DFT results

DFT (LDA) predicts that YZn<sub>2</sub> (Fd-3m) has a mean density of states in a window of roughly ±0.2 eV centred on E<sub>F</sub> of 0.618 states/eV per atom.
WC gives AgIn (Pm-3m) a mean density of states in a window of roughly ±0.2 eV centred on E<sub>F</sub> of 0.394 states/eV per atom and an average Fermi velocity of 12.03 10⁵ m/s.